DFT results

CaCd7O8 (10-10) (P-6m2) by r2SCAN → surface energy 0.84 J/m²
BaPd2SnSb (11-2) (P2_1/m) by r2SCAN → surface energy 0.74 J/m²